DFT results

crystal & space group & functional & volume [Å³ per atom] \\
\hline
AgLiSO4 & #82 & PBEsol & 13.8 \\
GaZnTi6 & #200 & HSEsol & 15.6 \\
In4AlSb3As2 & Imm2 & PBEsol & 30.8 \\
CuTiZr2 & #123 & SOGGA & 18.0 \\